DFT results

compound  case  theory  remark  result
adsorbed CH$_{3}$Br on β-phase Mo$_{2}$N(001) with a mixed Mo–N termination  -  detailed balance with unit sticking on r²SCAN+rVV10//rev-vdW-DF2  the same calculation in rev-vdW-DF2 missed its lab check on binding energies  desorption rate constant at 200 °C, log10(k/s⁻¹) 5.6; desorption rate constant at 300 °C, log10(k/s⁻¹) 7.1; desorption rate constant at 400 °C, log10(k/s⁻¹) 8.2
α-cristobalite SiO2(101) with 4.9 single silanols per nm²  reaction O-H* + MoO2Cl2 → O-MoO2Cl* + HCl at a full inhibitor layer of (dimethylamino)trimethylsilane (bound by SiMe3(NMe2) + H* → SiC3H9* + C2H7N; 2.5 per nm²), 1.63 nm² cell, gas at 10 Pa  transition-state theory on HSE06-D3(BJ)//r²SCAN+rVV10  not checked against measurements; with estimated vibrations  E$_{a}$(from adsorbed state, 400 °C) in the Arrhenius rate law 0.92 eV; log10 of the surface reaction rate constant relative to the adsorbed state, k in s⁻¹, T = 400 °C 3.7; common logarithm of the rate coefficient for the reverse process (per second) at 400 °C 8.8; log10 of the reactive sticking probability at 400 °C -9.8
free pair of neutral vanadium and bismuth atoms  head-on impact, CM-frame energies, lowest electronic state obtained  scalar-relativistic PBE0  not checked against measurements  r$_{min}$ at 1000 eV 0.657 Å; r$_{min}$ at 3000 eV 0.4706 Å
a Se vacancy near the interface of amorphous HfO2 on monolayer WSe2  1.6 Å into the monolayer WSe2 from interface 1, at a site bonded to 3 W, Fermi level at the VBM of monolayer WSe2, against trigonal Se  HSE06+D3(BJ)  one site in one model; not checked against measurements  formation energy (q = 0) 3.78 eV; formation energy (q = -1) 4.91 eV; formation energy (q = -2) 6.57 eV
Ba-substituted polar orthorhombic ZrO$_{2}$ with Ba on 3.12% of cation sites and 1.56% of the O sites vacant to compensate it  film orientation (001), biaxial strain -3%, one Zr$_{31}$BaO$_{63}$ SQS, switching path: uniform, via Pbcm, oxygen through the cation planes  DFT-LDA  the same calculation in r2SCAN+rVV10 missed its lab check; real films switch at far lower fields  intrinsic coercive field for forward switching, from the steepest slope of the energy path 19.4 MV/cm; intrinsic coercive field for backward switching, from the steepest slope of the energy path 15.8 MV/cm
amorphous InGaZnO4  Zn atom (neighbours O at 2.07, 2.08, 2.10 and 2.15 Å; H at 1.65 Å; nearest metal Zn at 2.74 Å; 1.65 Å from the defect) at an O vacancy holding one H (charge 0; as H on metal; the missing O was bonded to 1 In and 3 Zn; nearest metals In at 1.6 Å, Zn at 2.2 Å, Zn at 2.3 Å, Zn at 3.0 Å and In at 3.2 Å)  r2SCAN meta-GGA  not checked against measurements; a learned potential made the glass; it may ionize in a larger cell; the isotropic part lacks core polarization; this form is never the stable one in HSE06  ⁶⁷Zn isotropic hyperfine parameter A$_{iso}$ 218 MHz; principal ⁶⁷Zn HFCC (smallest in magnitude) 210 MHz; intermediate-magnitude principal component of the zinc-67 hyperfine interaction 213 MHz; largest-magnitude principal value of the ⁶⁷Zn hyperfine tensor 230 MHz
amorphous In-Ga-Zn oxide (In:Ga:Zn = 2:2:1)  O atom (of a hydroxyl; neighbours Ga at 1.94 Å (which has 4 O), In at 2.23 Å (6 O), In at 2.36 Å (6 O); H at 0.984 Å; 0.98 Å from the defect) at interstitial H (charge -1; as a hydroxyl; nearest metals Ga at 2.6 Å, In at 2.6 Å, Ga at 2.6 Å, In at 2.7 Å and Ga at 3.1 Å)  r2SCAN meta-GGA  not checked against measurements; a learned potential made the glass; it may ionize in a larger cell; metals trap two of the electrons, and in HSE06 such forms are almost never as stable as charge +1; without the cell's charged background, about 0.2 eV higher per unit of positive charge; with the core hole its sign may differ  initial-state O 1s core-level binding energy shift relative to the O average in the defect-free film 1.58 eV; initial-state contribution to the O 1s binding energy shift, referenced to the same atom with no defect present 1.81 eV
bare W(110)  reaction Hf(NMe2)4 → C8H23HfN4* + H* (by C-H scission; Hf(NMe2)4 = tetrakis(dimethylamido)hafnium) at a full inhibitor layer of methanesulfonic acid (bound by MeSO3H → CH3SO3* + ½ H2; 6.1 per nm²), less one molecule per cell,, 1.48 nm² cell, gas at 10 Pa  transition-state theory on rev-vdW-DF2//r²SCAN+rVV10  not checked against measurements; a lower path may exist; a product has no bond to the surface, and might desorb; an unconfirmed saddle; assumes that the H is carried off; its electronic state is in doubt; the inhibitors move aside, over an unknown barrier; with estimated vibrations  log10 of the net turnover frequency in s⁻¹ at 150 °C, neglecting competing reactions -19.1; log10 of the net turnover frequency in s⁻¹ at 250 °C, neglecting competing reactions -16.8; log10 of the net turnover frequency in s⁻¹ at 350 °C, neglecting competing reactions -15.2
polar orthorhombic (Pca21) Hf0.5Zr0.5O2 with La on 6.25% of the cation sites and compensating vacancies on 1.56% of the O sites  (001) film at +1% biaxial strain, one quasi-random Hf15Zr15La2O63 cell, single domain, axis 1 the long one and 3 along the polarization as counted from fluorite  r2SCAN meta-GGA  not checked against measurements  effective piezoelectric coefficient d$_{33}$,f of a clamped film along the film normal -5.02 pm/V
a free-standing (111) film of 5 cation layers cut from polar orthorhombic (Pca21) ZrO2  polar axis c, with 1 HCl taken up on each face per 46 Å² cell  r²SCAN on r²SCAN+rVV10 geometries  not checked against measurements; includes the effect of the field from its faces' net charge; it may have no barrier to the lower form; only metastable  slab energy in excess of the bulk crystal and free HCl at 0 K, divided by the total area of both surfaces 0.770 J m-2; relative energy ΔE taking the bulk m-phase (P21/c) and isolated HCl at 0 K as zero 269.8 meV per cation; integral adsorption energy per HCl, starting from the uncovered film (negative for exothermic uptake) -1.653 eV
one gallium atom on an unsupported 1T-HfS$_{2}$ monolayer with two sulfur vacancies, one on each side, at the closest possible distance  -  rev-vdW-DF2 on r²SCAN+rVV10 geometries  the same calculation in r2SCAN+rVV10 missed its lab check  maximum binding energy over all sites, relative to the free atom (positive = bound) 2.30 eV; ΔE at the most stable site, relative to an adatom on the defect-free sheet 0.01 eV
ordinary near-interface As–As bond in Al$_{2}$O$_{3}$/In$_{0.5}$Ga$_{0.5}$As(001) (As-terminated substrate)  1.2 Å into the In0.5Ga0.5As from interface 1, the upper As-terminated (001) face of In0.5Ga0.5As against Al2O3, total charge 0, reaction: among the atoms of As-As + H2O, a step that breaks As-Al and O-H and forms As-H  HSE06 hybrid DFT  one path at one site in one model; a more direct path may be much lower; not checked against measurements  transition-state energy relative to the isolated neutral site and gas-phase H$_{2}$O 0.46 eV